First-principles data

[mBEEF] VGeO4 in I41md, (110) facet, 8.9 Å film: electron affinity χ = 5.91 eV